DFT-PBEsol predicts that the Zr_Ti defect (next to 4 Pt, 4 Ti and 4 Zn) in orthorhombic Ti3Pt2Zn in No. 51 (1/12 substitution) has a ΔE_sub of 0.31 eV.
r2SCAN+D3(BJ) gives Sb substituting for Sn in Cs2SnHgBr6 in Fm-3m (1 in 4) (remark: doubtful: the k-mesh, or the interpolation on it, may be too coarse) a ΔE_sub of 0.54 eV.
HSE06+D3(BJ) gives Bi substituting for Hf (next to 2 S, 1 Se and 3 Te) in Hf3S2SeTe3 in Cm (1 in 9) (remark: doubtful: it includes the strain energy of another functional's geometry) a ΔE_sub of 3.71 eV.
DFT-PBEsol gives Br substituting for S in AgSO4 in P-1 (1 in 6) a ΔE_sub of 7.38 eV.
DFT-PBEsol predicts that the Ni_Co defect (site 1 of 2) in hexagonal FeCo6Ge in No. 187 (1/18 substitution) has a ΔE_sub of -0.14 eV.
DFT-HSE06 gives the Pb_Sb defect (site 3 of 3) in orthorhombic La4Ni3Sb8 in No. 42 (1/16 substitution) a ΔE_sub of 1.13 eV.
PET-OMat-S (machine-learned potential) gives the Mn_Sb defect (6-fold site) in trigonal YSb4Te7 in No. 164 (1/12 substitution) (remark: doubtful: it includes the strain energy of another functional's geometry) a ΔE_sub of -0.15 eV.
DFT-PBEsol gives the As_Sb defect in tetragonal Ni9Zn2Sb in No. 123 (1/4 substitution) a ΔE_sub of -0.15 eV.